DFT results

Compound  Symmetry  Method  Remark  Mean distance from the Ag site to its 4 nearest neighbours [Å]
monoclinic NaAgI2O6  Pc  PBEsol  -  2.329
monoclinic CsAgH4SO5  Cm  PBE  -  2.364
monoclinic silver bismuth vanadium oxide AgBiV2O7  C2  PBEsol  -  2.386
monoclinic ordered AgAlSe1.5Te0.5  C2  PBE  -  2.714
Ag3Ga3Se5Te  Cm  PBE+D3(BJ)  -  2.722
monoclinic ordered AgTa0.5Nb0.5O3  C2/c  PBE  -  2.412
tetragonal silver indium silicide AgInSi  I4mm  PBEsol  doubtful  2.745